Simulation summary

single Al adatom on the Al_0.75Ge_0.25 surface alloy on Al(111) (alloyed in the top layer only); r2SCAN+rVV10 (remark: the added element's arrangement is assumed); distance to the nearest Al atom (at its lowest site) 2.62 Å; height above the clean surface's outermost atom (at its lowest site) 1.96 Å; magnitude of its Hirshfeld spin moment (at its lowest site) 0.00 μB